Computed values

r2SCAN+rVV10 gives an unsupported 8-cation-layer HfO2 (112) slab cleaved from the tetragonal P42/nmc phase (Miller indices referred to a 3.6 × 3.6 × 5.2 Å cell, NH substituted for O, 3 per 36 Å² surface cell on each side) (remark: not checked against measurements; the bare film is only metastable; sensitive to the arrangement of H) a shift in bulk-based ionization potential from the bare-slab value (averaged over both surfaces) of -0.75 eV.

r2SCAN+rVV10 predicts that a vacuum-separated Hf0.5Zr0.5O2 (011) slab containing 8 cation planes and constructed from the non-centrosymmetric orthorhombic structure (space group Pca2_1) (spontaneous polarization along c, Hf/Zr/Hf/Zr plane sequence, top and bottom surfaces each with 1 NH3 added per 37 Å²) (remark: not checked against measurements; the bare film is only metastable; it may have no barrier to the lower form; sensitive to the arrangement of H; only metastable) has a shift in bulk-based ionization potential from the bare-slab value (averaged over both surfaces) of 0.33 eV.